crystal, symmetry, system, method, result
monoclinic Ta2ReS5Se, Cm, "free-standing 2D crystal, thickness of 2 layers", r2SCAN+D3(BJ), average nearest-neighbor distance ⟨dNN⟩ 2.422 Å; thickness between the outermost atoms 9.442 Å; mean layer spacing 6.178 Å
cubic Mg2AuAg, Fm-3m, "(110)-oriented surface, film thickness 9.2 Å", r²SCAN, average nearest-neighbor distance ⟨dNN⟩ 2.784 Å; distance between the top and bottom atomic planes of the slab 7.018 Å; min. internuclear distance 2.713 Å
rhombohedral Ti2AlC, R3m, "(11-20)-oriented surface, film thickness 9.1 Å", r²SCAN, average nearest-neighbor distance ⟨dNN⟩ 2.216 Å; distance between the top and bottom atomic planes of the slab 7.553 Å; min. internuclear distance 1.986 Å
tetragonal Ta5Mo3, P4/mmm, "(110)-oriented surface, film thickness 9.1 Å", r²SCAN, average nearest-neighbor distance ⟨dNN⟩ 2.696 Å; distance between the top and bottom atomic planes of the slab 6.771 Å; min. internuclear distance 2.656 Å
tetragonal Ba3Ni2O6, I4/mmm, "(101)-oriented surface, film thickness 11.4 Å", r²SCAN, average nearest-neighbor distance ⟨dNN⟩ 2.131 Å; distance between the top and bottom atomic planes of the slab 10.98 Å; min. internuclear distance 1.790 Å
trigonal MgHgZn2Te4, P3m1, "(11-20)-oriented surface, film thickness 6.6 Å", HSE, average nearest-neighbor distance ⟨dNN⟩ 2.654 Å; distance between the top and bottom atomic planes of the slab 4.992 Å; min. internuclear distance 2.583 Å
orthorhombic Mg3Sn5O8, Cmm2, "free-standing 2D crystal, thickness of 2 layers", HSE06+D3, average nearest-neighbor distance ⟨dNN⟩ 2.044 Å; thickness between the outermost atoms 7.200 Å; mean layer spacing 4.911 Å
orthorhombic ScNbB3, Cmcm, "(001)-oriented surface, film thickness 7.8 Å", r²SCAN, average nearest-neighbor distance ⟨dNN⟩ 2.025 Å; distance between the top and bottom atomic planes of the slab 6.551 Å; min. internuclear distance 1.717 Å
Y4AgZn, P4/mmm, "(110) surface, 10.0 Å film", r²SCAN, average nearest-neighbor distance ⟨dNN⟩ 3.019 Å; distance between the top and bottom atomic planes of the slab 7.449 Å; min. internuclear distance 3.014 Å
tetragonal NbW8, I4/mmm, "(100)-oriented surface, film thickness 19.0 Å", r²SCAN, average nearest-neighbor distance ⟨dNN⟩ 2.694 Å; distance between the top and bottom atomic planes of the slab 17.46 Å; min. internuclear distance 2.533 Å
triclinic ScSeS, P-1, "(100)-oriented surface, film thickness 3.7 Å", HSE, average nearest-neighbor distance ⟨dNN⟩ 2.383 Å; distance between the top and bottom atomic planes of the slab 2.526 Å; min. internuclear distance 2.355 Å
orthorhombic SrAu2SiSe4, I222, "(100)-oriented surface, film thickness 9.8 Å", r²SCAN, average nearest-neighbor distance ⟨dNN⟩ 2.435 Å; distance between the top and bottom atomic planes of the slab 10.27 Å; min. internuclear distance 2.262 Å
tetragonal Sc2RuZn2, I4/mmm, "(101)-oriented surface, film thickness 9.4 Å", r²SCAN, average nearest-neighbor distance ⟨dNN⟩ 2.613 Å; distance between the top and bottom atomic planes of the slab 8.890 Å; min. internuclear distance 2.490 Å
WRu2Si, -, "(110) slab, ~8 Å thick, indexed on the ordered crystal's axes, outermost Ru replaced by Co", GGA-PBEsol, average nearest-neighbor distance ⟨dNN⟩ 2.409 Å; thickness between the outermost atoms 6.233 Å; substituent–host NN distance in the slab 2.240 Å
Ir2CoNi, -, "(100) film, about 7 Å thick, with Ru for the outermost Co", GGA-PBEsol, average nearest-neighbor distance ⟨dNN⟩ 2.526 Å; thickness between the outermost atoms 5.527 Å; substituent–host NN distance in the slab 2.568 Å
tetragonal HfNiSi2, P4/nmm, "(100)-oriented surface, film thickness 7.3 Å", r²SCAN, average nearest-neighbor distance ⟨dNN⟩ 2.407 Å; distance between the top and bottom atomic planes of the slab 5.799 Å; min. internuclear distance 2.189 Å
orthorhombic Au2ZnAl2, Pmmn, "(010)-oriented surface, film thickness 10.8 Å", r²SCAN, average nearest-neighbor distance ⟨dNN⟩ 2.575 Å; distance between the top and bottom atomic planes of the slab 8.851 Å; min. internuclear distance 2.529 Å
tetragonal BaScAu, P4/nmm, "(100)-oriented surface, film thickness 14.5 Å", r²SCAN, average nearest-neighbor distance ⟨dNN⟩ 2.908 Å; distance between the top and bottom atomic planes of the slab 12.64 Å; min. internuclear distance 2.653 Å
TiW4, I4/m, "(110) surface, 10.0 Å film", r²SCAN, average nearest-neighbor distance ⟨dNN⟩ 2.625 Å; distance between the top and bottom atomic planes of the slab 8.669 Å; min. internuclear distance 2.530 Å
3R-WS2, R3m, "sheet, 1 layer", r2SCAN+D3(BJ), average nearest-neighbor distance ⟨dNN⟩ 2.407 Å; thickness between the outermost atoms 3.124 Å; cell length a 3.172 Å
rhombohedral Sc2Ag2C, R-3m, "(11-20)-oriented surface, film thickness 9.7 Å", r²SCAN, average nearest-neighbor distance ⟨dNN⟩ 2.397 Å; distance between the top and bottom atomic planes of the slab 8.249 Å; min. internuclear distance 2.119 Å
trigonal KScSe2, P-3m1, "(10-10)-oriented surface, film thickness 13.6 Å", HSE, average nearest-neighbor distance ⟨dNN⟩ 2.805 Å; distance between the top and bottom atomic planes of the slab 12.43 Å; min. internuclear distance 2.578 Å
Nb4W3Mo4, C2/m, "(110) surface, 13.3 Å film", r²SCAN, average nearest-neighbor distance ⟨dNN⟩ 2.701 Å; distance between the top and bottom atomic planes of the slab 12.69 Å; min. internuclear distance 2.593 Å
RhPt2Pd8, C2/m, "(001) surface, 17.7 Å film", r²SCAN, average nearest-neighbor distance ⟨dNN⟩ 2.696 Å; distance between the top and bottom atomic planes of the slab 16.98 Å; min. internuclear distance 2.615 Å